At the r2SCAN level, CaBe2N2 (I4/mcm) shows a rms displacement along one axis at 0 K (Ca) of 0.049 Å, a rms displacement along one axis at 0 K (Be) of 0.059 Å and a rms displacement along one axis at 0 K (N) of 0.058 Å.
At the r2SCAN with spin–orbit coupling level, p-type transport in oldhamite (CaS) shows a Seebeck coefficient at 300 K (doping 1e+18 per cm³) of 526 μV/K, a Seebeck coefficient at 300 K (doping 1e+19 per cm³) of 330 μV/K, a Seebeck coefficient at 300 K (doping 1e+20 per cm³) of 159 μV/K and a Seebeck coefficient at 300 K (doping 1e+21 per cm³) of 57 μV/K.